CaMoO3 (space group I4/mcm)
functional: DFT (PBEsol)
density of states N(E) averaged over approximately E_F ± 0.4 eV: 0.462 states/eV per atom

Ni2AgSn2 (space group P3m1, trigonal)
functional: r2SCAN meta-GGA
computed E_g: 0.00 eV

Co2In2Cu (space group R3m)
functional: MACE-MPA-0 (machine-learned potential)
mean atomic volume: 15.8 Å3/atom

Sn3CGe2 (space group P-4m2), -0.75% uniaxial strain along [001]
functional: DFT (PBEsol)
density of states N(E) averaged over approximately E_F ± 0.4 eV: 0.166 states/eV per atom
strain-induced change in total energy: 0.318 meV/atom
tension-positive uniaxial stress: -0.501 GPa